Calculated properties

hydroxylated (101) face of α-cristobalite (SiO2) bearing 4.9 Q³ silanols per nm², etch step (*O)3SiF + CHF3(g) → (*O)2SiF2 + *OCHF2 (CHF3 breaking the Si-O back bond), 1.63 nm² cell / transition-state theory on HSE06-D3(BJ)//r2SCAN+rVV10 with a ωB97M-V cluster correction (remark: r2SCAN+rVV10 missed its lab check on barriers) / log10 of the rate of crossing the barrier in s⁻¹ (from the gas at 1 Torr, per free site, 25 °C): -44.3 / log10 of the rate of crossing the barrier in s⁻¹ (from the gas at 1 Torr, per free site, 250 °C): -24.6 / log10 of the rate of crossing the barrier in s⁻¹ (from the gas at 1 Torr, per free site, 600 °C): -13.8 / log10 of the rate constant of crossing the barrier in s⁻¹ (from the adsorbed state, 25 °C): -38.1 / log10 of the rate constant of crossing the barrier in s⁻¹ (from the adsorbed state, 250 °C): -16.6 / log10 of the rate constant of crossing the barrier in s⁻¹ (from the adsorbed state, 600 °C): -5.1
(111) surface of silicon with one H atop every top-layer Si atom, etch step (*Si)SiF3 + HCl(g) → *SiH + SiClF3(g) (HCl breaking the last Si-Si back bond; once the site has reacted with 2 HF), 1.15 nm² cell / transition-state theory on rev-vdW-DF2//r2SCAN+rVV10 (remark: r2SCAN+rVV10 missed its lab check on barriers; a higher saddle may lie on the way; other bonds change too) / log10 of the rate of crossing the barrier in s⁻¹ (from the gas at 1 Torr, per free site, 25 °C): -21.0 / log10 of the rate of crossing the barrier in s⁻¹ (from the gas at 1 Torr, per free site, 250 °C): -10.6 / log10 of the rate of crossing the barrier in s⁻¹ (from the gas at 1 Torr, per free site, 600 °C): -4.9 / log10 of the rate constant of crossing the barrier in s⁻¹ (from the adsorbed state, 25 °C): -14.6 / log10 of the rate constant of crossing the barrier in s⁻¹ (from the adsorbed state, 250 °C): -3.1
Si(001) surface with a 2×1 surface unit cell and H termination, reaction SiHCl3(g) + H* → SiHCl2* + HCl(g) (exchange with a surface group; the two bonds swap partners) at a surface Ge atom next to Si, 2.36 nm² cell / transition-state theory on RPBE//r2SCAN+rVV10 (remark: not checked against measurements) / log10 of the rate of crossing the barrier in s⁻¹ (from the gas at 1 Torr, per free site, 400 °C): -16.5 / log10 of the rate of crossing the barrier in s⁻¹ (from the gas at 1 Torr, per free site, 600 °C): -12.2 / log10 of the rate of crossing the barrier in s⁻¹ (from the gas at 1 Torr, per free site, 800 °C): -9.4 / log10 of the rate of crossing the barrier in s⁻¹ (from the gas at 1 Torr, per free site, 1000 °C): -7.4